r²SCAN run on CoCu2Ti4 [R-3m] finished: atomic volume = 14.8 Å^3/atom
HSE run on Zn₂Cr₄CO [P3̄m1] (remark: not the ground state; doubtful) finished: atomic volume = 10.6 Å^3/atom
WC run on KLiZnTe2 [I-4m2] finished: atomic volume = 27.6 Å^3/atom
BEEF-vdW run on Y₂LaO₄I [P4/mmm] finished: elastic tensor component C33 = 70.76 GPa, elastic tensor component C44 = 0.50 GPa, VRH Poisson's ratio = 0.363
SevenNet-l3i5 (machine-learned potential) run on Sr2RuSnO6 [P4/mmm] finished: Hill-averaged shear modulus G_H = 75.00 GPa, aggregate Young's modulus Y (VRH) = 193.3 GPa, elastic tensor component C11 = 275.1 GPa, elastic tensor component C12 = 92.60 GPa, elastic tensor component C13 = 89.01 GPa, elastic tensor component C33 = 282.2 GPa
GGA-PBEsol run on In₆P₃AsSb₂ [P3m1], uniaxial [0001] strain of -1% finished: atomic volume = 28.7 Å^3/atom
r²SCAN+SOC run on Mo₄Ti₅ [P3̄m1] finished: density of states within about 0.2 eV of the Fermi energy = 1.087 states/eV per atom
LDA run on Al₆Se₅S [P3m1] finished: calculated bandgap = 1.14 eV
LDA run on Cu₇Co₂ [P3̄1m], fixed Co₂Pt₇ cell finished: density of states within about 0.2 eV of the Fermi energy = 0.708 states/eV per atom, electron spin polarization in an energy window around E_F = -50.86 %, maximum site-projected spin moment = 1.779 Bohr magnetons
AM05+SOC run on ScSb [Pm3̄m] (remark: doubtful) finished: average Fermi velocity = 2.775 10⁵ m/s
PBEsol+SOC run on FePt3Ni4 [Immm] finished: density of states within about 0.2 eV of the Fermi energy = 1.174 states/eV per atom, maximum site-projected spin moment = 3.032 Bohr magnetons, largest magnitude of the atomic orbital moment μ_L = 0.089 Bohr magnetons
TPSSh run on Bi₃SbSeTe₅ [R3m], under an applied pressure of 1 GPa finished: calculated E_g^dir = 0.662 eV
r²SCAN+rVV10 run on NbCr₃Cu₂S₈ [R3̄m] finished: density of states within about 0.4 eV of the Fermi energy = 0.207 states/eV per atom, electron spin polarization in an energy window around E_F = 20.10 %, maximum site-projected spin moment = 2.846 Bohr magnetons
HSE run on ZrTeSe [P-3m1] (remark: doubtful: it includes the strain energy of another functional's geometry) finished: E_f = -1.30 eV/atom
HISS run on ZrHfSc₆Mg₄ [I4/mmm], biaxially strained by +1% in the (001) plane finished: density of states within about 0.4 eV of the Fermi energy = 0.672 states/eV per atom, strain energy per atom = 0.529 meV/atom, average in-plane stress (σ_xx + σ_yy)/2 (tensile > 0) = 0.373 GPa
HSE run on Cd₄OS₃ [Pmn2₁] finished: atomic volume = 23.0 Å^3/atom
HSE06+D3 run on C₆H₄BrPO₂ [P1], under an applied pressure of 2 GPa finished: calculated E_g^dir = 3.813 eV
PET-MAD-S 1.6 (machine-learned potential) run on Cu₇Rh [Fm3̄m] (remark: without LO-TO splitting) finished: highest Γ-point phonon frequency = 276 1/cm
SCAN run on W₂V [P2₁/m] (remark: doubtful: it includes the strain energy of another functional's geometry) finished: E_f = -0.06 eV/atom
GGA-PBEsol run on KGeBiI₆ [P312] finished: bulk modulus B_0 = 11 GPa
r²SCAN-L run on Heusler GaNi₂Ti [Fm3̄m] finished: density of states within about 0.2 eV of the Fermi energy = 0.837 states/eV per atom, average Fermi velocity = 2.869 10⁵ m/s
rev-vdW-DF2 run on SnHfS₂Te₂ [Imma], biaxially strained by -2.4% in the (001) plane finished: atomic volume = 27.4 Å^3/atom
r²SCAN run on Cu₇Ag [P6̄m2] finished: atomic volume = 13.5 Å^3/atom
GGA-PBEsol run on TaBaP₂ [R3̄m] (remark: without LO-TO splitting) finished: highest Γ-point phonon frequency = 356 1/cm